DFT results

hexagonal W₂Rh₃Co₃ [P-6m2, hexagonal], neutral W_Rh, simulation box of 24 atoms | DFT (PBEsol) | DOS near E_F (about ±0.4 eV): 0.859 states/eV per atom | spin polarization ratio near the Fermi energy: -0.84 % | net μ_spin per cell: 1.058 Bohr magnetons | maximum atom-resolved spin moment: 0.173 Bohr magnetons
orthorhombic FeCo₅Ga₆ [Immm, orthorhombic] | HSE06 hybrid DFT | DOS near E_F (about ±0.4 eV): 0.161 states/eV per atom
La2Pd4ZnAl3 [C222], neutral Zn-on-Al antisite (4-fold site), 30-atom cell | DFT (PBEsol) | DOS near E_F (about ±0.4 eV): 0.701 states/eV per atom
tetragonal Ti₆CN₂ [P4₂/mnm, tetragonal] | r2SCAN meta-GGA | DOS near E_F (about ±0.4 eV): 0.502 states/eV per atom
Nb5Si3 [P63/mcm], Pt substituting for Si, 1 in 12 | r²SCAN+rVV10 | DOS near E_F (about ±0.4 eV): 0.638 states/eV per atom
tetragonal MgHf₃Pd₄ [P4/mmm, tetragonal], neutral Hf_Pd, simulation box of 32 atoms | r²SCAN+rVV10 | DOS near E_F (about ±0.4 eV): 0.773 states/eV per atom
trigonal diindium selenide [P-3m1, trigonal], Pb_In, on 1 of 18 sublattice sites | r2SCAN meta-GGA | DOS near E_F (about ±0.4 eV): 0.283 states/eV per atom
tetragonal Pu₃Si₂ [P4/mbm, tetragonal], Ga_Si, on 1 of 12 sublattice sites | DFT (PBEsol) | DOS near E_F (about ±0.4 eV): 3.031 states/eV per atom | spin polarization ratio near the Fermi energy: 75.12 % | net μ_spin per cell: 99.1 Bohr magnetons | maximum atom-resolved spin moment: 4.931 Bohr magnetons
PtGaAl4 [I41/amd] | r2SCAN meta-GGA | DOS near E_F (about ±0.4 eV): 0.217 states/eV per atom
Ti2RuNi2Al5 [P4/mmm] | HSE06 hybrid DFT | DOS near E_F (about ±0.4 eV): 0.405 states/eV per atom
tetragonal Y₂Ir₄CuP₃ [P-4m2, tetragonal], neutral v_Y, simulation box of 40 atoms | r²SCAN+SOC | DOS near E_F (about ±0.4 eV): 0.316 states/eV per atom
cubic Co₇Al [Fm-3m, cubic], neutral Al_Co (next to 12 Co), simulation box of 32 atoms | DFT-LDA | DOS near E_F (about ±0.4 eV): 1.529 states/eV per atom | spin polarization ratio near the Fermi energy: -43.88 % | maximum atom-resolved spin moment: 1.377 Bohr magnetons
tetragonal PbCuAsF [P4/nmm, tetragonal] | DFT (PBEsol) | DOS near E_F (about ±0.4 eV): 0.321 states/eV per atom
cubic Hf₄BC₃ [Pm-3m, cubic] | DFT (PBEsol) | DOS near E_F (about ±0.4 eV): 0.255 states/eV per atom
orthorhombic Ti₄C₃O [Cmmm, orthorhombic], B_C (site 2 of 2), on 1 of 12 sublattice sites | HSE06 hybrid DFT | DOS near E_F (about ±0.4 eV): 0.236 states/eV per atom
NbWS3Se [P3m1], neutral Se vacancy (site 1 of 2), 48-atom cell | HSE06 hybrid DFT (remark: doubtful: the cells may differ in a second way, such as a distortion that only some of them made, so their differences needn't come from the stated change) | DOS near E_F (about ±0.4 eV): 0.315 states/eV per atom